Simulation summary

gaseous Ti(OMe)4(NHMe2), name: (dimethylamine)tetramethoxotitanium by ωB97X-D3(BJ) -> charge on the Ti atom from Hirshfeld population analysis (HPA) 0.58 e, Hirshfeld charge on each methoxy ligand -0.20 e, q<sub>Hirshfeld</sub>(NHMe₂) 0.22 e
gaseous Ti(MeCp)H3, name: trihydrido(methylcyclopentadienyl)titanium by ωB97X-D3(BJ) -> charge on the Ti atom from Hirshfeld population analysis (HPA) 0.36 e, Hirshfeld charge q(MeCp) 0.12 e, net Hirshfeld charge on each monatomic H ligand of the central Ti -0.16 e